Simulation summary

When orthorhombic La2Rh5Cu5 (Pmmm) is calculated with r2SCAN meta-GGA (remark: metallic, and in good metals electrons carry most of the heat), the Pugh's ratio B/G is 2.53, the P-wave velocity V_P is 4.95 km/s, the S-wave velocity V_S is 2.52 km/s, the average acoustic velocity is 2.82 km/s, the Debye temperature is 332 K and the minimum lattice contribution to the thermal conductivity is 0.87 W/mK.
We ran r2SCAN meta-GGA on LaPd4Sn2 (I4/mcm) (remark: metallic, and in good metals electrons carry most of the heat) and found that its Pugh's ratio B/G is 5.10, its P-wave velocity V_P is 4.04 km/s, its S-wave velocity V_S is 1.59 km/s, its average acoustic velocity is 1.80 km/s, its Debye temperature is 198 K and its minimum lattice contribution to the thermal conductivity is 0.55 W/mK.